Simulation summary

With PBEsol, we obtain for monoclinic Zr₄Ir₄Si₃Ge (space group Pm) a bulk modulus of 214 GPa.

With MEAM (force field), we obtain for trigonal PdNi (space group P3m1) a bulk modulus of 187 GPa.

With PBEsol, we obtain for MgZr2Pt (space group P4mm) a bulk modulus of 99 GPa.

Calculations on tetragonal ordered InAs₀.₅Sb₀.₅ (space group I4̄2d) with GAM yield a bulk modulus of 34 GPa.

Calculations on orthorhombic VNi₃ (space group Pmmn) with PBEsol yield a bulk modulus of 242 GPa.

Calculations on MnNi2Cu (space group I4/mmm) with PET-OMat-S (machine-learned potential) yield a bulk modulus of 81 GPa.

With PET-MAD-S 1.6 (machine-learned potential), we obtain for trigonal BaCaZn₂Sn₂ (space group P3̄m1) (remark: doubtful: it relaxed to a cell whose proportions differ from the given one's by over 8%) a bulk modulus of 41 GPa.

With AFQMC, we obtain for cubic CaGeO₃ perovskite (space group Pm3̄m) a bulk modulus of 207 GPa. Experimentally, CaGeO3 (perovskite, Pnma) has a bulk modulus of 198 GPa.

Calculations on monoclinic Ba₄Ni₄SiGe₇ (space group Cm) with r2SCAN yield a bulk modulus of 69 GPa.

Calculations on tetragonal CaMgCu (space group P4/nmm) with HSE06 yield a bulk modulus of 37 GPa.

Calculations on Zr3SiO (space group Cmcm) with PBEsol yield a bulk modulus of 168 GPa.

With MACE-MPA-0 (machine-learned potential), we obtain for orthorhombic Sr₂CaO₃ (space group Fddd) a bulk modulus of 89 GPa.

With LDA, we obtain for tetragonal Mo₂RhNi (space group I4/mmm) a bulk modulus of 298 GPa.

With PBEsol, we obtain for In6AlP2As5 (space group R3m) a bulk modulus of 60 GPa.

Calculations on trigonal Cs₃RbK₂Sb₂ (space group P3m1) with r2SCAN yield a bulk modulus of 11 GPa.

Calculations on Y4SnSbSe2 (space group P2/m) with PET-OMat-S (machine-learned potential) yield a bulk modulus of 61 GPa.

Calculations on CsCaHClF (space group Pmmm) with PET-MAD-S 1.6 (machine-learned potential) yield a bulk modulus of 33 GPa.

With MEAM (force field), we obtain for monoclinic CrFe₃Co₈ (space group Cm) a bulk modulus of 207 GPa.

Calculations on monoclinic Sb₂OSTe (space group C2/m) with SevenNet-0+D3(BJ) (machine-learned potential) yield a bulk modulus of 24 GPa.

With PET-MAD-S 1.6 (machine-learned potential), we obtain for tetragonal NaPoSe₂ (space group I4₁/amd) a bulk modulus of 41 GPa.

Calculations on monoclinic In₂V₂O₇ (space group C2/m) with r2SCAN yield a bulk modulus of 150 GPa.

With MACE-MPA-0 (machine-learned potential), we obtain for orthorhombic TiIn₂ (space group Cmmm) a bulk modulus of 79 GPa.

Calculations on monoclinic Sc₅GeTe₅ (space group C2/m) with PBEsol yield a bulk modulus of 58 GPa.

Calculations on monoclinic Pb₄CdTe₅ (space group C2/m) with MACE-MPA-0 (machine-learned potential) yield a bulk modulus of 40 GPa.